First-principles data

Task: estimate the HSE06 ΔSCF on r²SCAN+rVV10 geometries result for a surface C atom (bonded to 3 H, and to C of the adsorbate; 0.4 Å above the adsorbate-free surface's top heavy atom) beside reacted HCOOH (turned into C2H5O2 (with CH3 from the slab, on Si)) on amorphous SiO2 with 2.1 OSiMe3 and 2.1 OH per nm² (coverage 0.69 per nm²) (remark: its lab check passed, but had no case like this; one small patch, and a learned potential made the glass; the surface is metastable, as it has a lower form; other products may be lower).
Answer: core-level C 1s binding energy (from the vacuum level of the adsorbate-free surface, calibrated to one measured line) 289.69 eV